Calculations on the B adatom on the mixed Al/Rh-terminated RhAl(110) surface (1.3 B atoms/nm², most stable site) with rev-vdW-DF2 yield a height of B relative to the top atomic plane of the clean surface of 1.14 Å, a minimum B–Rh interatomic distance of 1.93 Å and a B Bader charge of 0.04 e.